Simulation summary

Compound & Space group & System & Theory & Remark & Result & experiment \\
\hline
rock-salt YBi & Fm-3m & - & PBEsol & doubtful: it includes the strain energy of another functional's geometry & E_f -1.0 eV atom⁻¹ & formation enthalpy -44 kcal/mol (NaCl type) \\
TiMo3S4Te4 & P3m1 & neutral Mo vacancy (next to 3 S and 3 Te), 36-atom cell & PBE & - & electronic DOS in a window of about ±0.4 eV centered on the Fermi energy 0.541 states/eV per atom & - \\
Na2MoO4 & Fd-3m & - & HSE06 & - & calculated max. energy gap near E_F 5.982 eV; calculated occupied-unoccupied gap 5.982 eV & optical gap 4.57 eV (absorption edge from [F(R)hv]^2 plot, UV-Vis diffuse reflectance) \\
orthorhombic tantalum vanadium carbide Ta2VC3 & No. 71 & (010) facet, film 8.7 angstroms in thickness & PBEsol & - & work function Φ 3.8 eV & - \\
Heusler InAg2Li & No. 225 & point defect Lu_Ag, 1 in every 16 substituted & vdW-DF-C09 & doubtful: it includes the strain energy of another functional's geometry & substitution energy E_sub 0.5 eV & - \\
rhombohedral W-Mo compound WMo3 & No. 166 & (0001) facet, film 4.5 angstroms in thickness & PBE & doubtful & electronic DOS in a window of about ±0.2 eV centered on the Fermi energy 0.681 states/eV per atom & - \\
rhombohedral indium aluminum oxide InAlO3 & No. 160 & (11-20) facet, film 9.7 angstroms in thickness & PBEsol & - & average nearest-neighbor distance 1.897 Å; slab thickness between the outermost nuclei 8.595 Å; shortest interatomic distance d_min 1.725 Å & - \\
orthorhombic BN & No. 42 & nanosheet, 5-layer & LDA & - & energy of cleavage 0.3 J/m^2 & - \\
trigonal MoTaS2Se2 & No. 156 & point defect V_S^0 (next to 3 Ta), cell size N_atoms = 24 & optB88-vdW & doubtful & electronic DOS in a window of about ±0.4 eV centered on the Fermi energy 0.328 states/eV per atom & - \\
InGa4Sb5 & R3m & (11-20) surface, 4.4 Å film & RPBE & - & E_vac − E_VBM 4.6 eV & - \\
CoNi & R-3m & (11-20) surface, 3.7 Å film & r2SCAN+rVV10 & - & electronic DOS in a window of about ±0.2 eV centered on the Fermi energy 1.027 states/eV per atom; maximum local spin moment 2.067 μB & - \\
rhombohedral molybdenum nitride Mo2N & No. 166 & (11-20) facet, film 4.4 angstroms in thickness & PBEsol & - & electronic DOS in a window of about ±0.2 eV centered on the Fermi energy 0.770 states/eV per atom & - \\